Q: What does DFT (r2SCAN) give for a (0 1 0) slab of BeGa4S7 in No. 44?
A: The γ_surf is 0.53 J/m2.

Task: estimate the r2SCAN+U result for CuNi4O5 in No. 12.
Answer: μ_0M 0.00 T and energy of the lowest non-ferromagnetic order relative to the ferromagnetic state -106 meV per magnetic atom

Task: estimate the r2SCAN+rVV10 result for Er11Ga2Si10 in No. 71.
Answer: theoretical density 7.92 g/cm³, decomposition energy ΔE_d (compound minus competing phases) 11 meV/atom and DOS(E_F) 0.46 per eV per atom

Task: estimate the DFT (r2SCAN) result for RbCrN2 in No. 227.
Answer: magnetic moment 0.24 μ_B/atom